monoclinic HfO2 [P21/c], interstitial Li, charge 0, spin 1/2, about C1 symmetry, nucleus: Hf with 7 O at 2.05 to 2.23 Å, 3.3 Å from the atom with the most spin | r2SCAN on HSE06 geometries (remark: hardly checked against measurements for such a metal; this charge is never the stable one; the orbital term is left out, and may be large; the isotropic part lacks core polarization) | isotropic component of the ¹⁷⁷Hf hyperfine tensor 13.3 MHz | axial part (A∥ − A_iso)/2 of the ¹⁷⁷Hf hyperfine tensor -0.83 MHz